DFT results

As dangling bond (backed by two Ga) with added SH near the interface of Al2O3 on As-terminated GaAs(001), 0.7 Å into the GaAs from interface 1, the upper As-terminated (001) face of GaAs against Al2O3
functional: HSE
remark: one site in one model; one charge is only metastable; a lower structure may be missing; the passivant also bonds to other atoms; the passivant doesn't stay bonded at the defect; the defect moves or rebonds away from this site; this method missed its lab check
(+2/0) charge transition level above the VBM of GaAs: -0.35 eV